Calculated properties

The Sn_Al defect in Ag2ZnAlTe4 [I-4] (1 out of 4) was studied in r2SCAN+SOC (remark: doubtful: it includes the strain energy of another functional's geometry), where its substitution energy equals 0.46 eV.